First-principles data

According to PET-MAD-S 1.6 (machine-learned potential), Ge2RuZr2 [P4/mbm] has a cell volume per atom of 17.5 Å^3/atom.
According to AM05, Al3GaS2SeTe [Pm] has a cell volume per atom of 26.4 Å^3/atom.